According to r²SCAN, the recoil ejection of H from the surface of HCl-modified Ge(100) (3.1 HCl nm⁻² added to the bare p(2×2) buckled-dimer surface) (H coordinated to 1 Ge of the surface, topmost atom 0.52 Å higher, H kicked straight out along the normal, lateral cell area 1.28 nm², 0 K) (remark: Bader's method divides the host's own bonds unreliably) has a pre-recoil average Bader net charge of the germanium atoms bonded to it of 0.31 e.